* ordered ZnS₀.₈Se₀.₂ (space group Cm, monoclinic), (010) surface, 5.7 Å film: DFT-PBE ionization potential 5.92 eV
* Al2SeS, Cd substituting for Al (next to 1 Al and 3 S) in a sheet, 4.17% Cd: RPBE (remark: doubtful) ionization potential 5.86 eV
* rhombohedral Al₄C₃, (10-11) surface, 14.4 Å film: DFT-PBE ionization potential 4.28 eV
* Ge₃SSeTe (space group P3m1, trigonal), (11-20) surface, 7.9 Å film: hybrid DFT (HSE06) ionization potential 4.99 eV
* InGaNAs, slab model of the (11-20) surface, about 7 Å thick (on the ordered crystal's own axes), with Sb for the outermost As: DFT (r2SCAN) ionization potential 4.54 eV
* Ge, (111) surface, 13.0 Å film, hydrogen-capped: DFT (LDA) ionization potential 4.51 eV
* La₄N₃H₃ (space group P2/m, monoclinic), (100) surface, 12.0 Å film: DFT-PBE ionization potential 3.63 eV
* indium telluride InTe (space group P-6m2, hexagonal), freestanding sheet, 2 layers: HSE06@PBE ionization potential 5.36 eV
* ordered ZnS₀.₅Te₀.₅ (space group R3m, rhombohedral), (11-20) surface, 8.1 Å film: revTPSS ionization potential 5.51 eV
* BiSb₃Te₆, point defect Vac_Te⁰ (site 6 of 6) in a sheet, 20-atom cell: DFT-PBEsol (remark: doubtful) ionization potential 4.66 eV
* aluminum nitride AlN, (10-10) surface, 8.1 Å film: SCAN ionization potential 5.89 eV [lab value: AlN (P63mc): ionisation energy 9.5 eV (air-exposed epitaxial film, unchanged after sputter and anneal, synchrotron ARUPS)]
* ordered Cd₀.₇₅Zn₀.₂₅Te (space group Cm, monoclinic), (010) surface, 4.5 Å film: DFT-PBEsol ionization potential 5.57 eV